DFT results

Ni2Cu5Ga [Pbam] was studied in r²SCAN, where its unscreened Drude plasma energy equals 4.90 eV, its minimum unscreened ħω_p over polarizations equals 4.66 eV, its first (lowest) plasmon energy equals 11.42 eV, its plasmonic figure of merit −ε′/ε″ at 633 nm equals 0.69, its solar absorptance of an opaque sample equals 30 % and its luminous transmittance of a 10 nm thick film equals 27 %.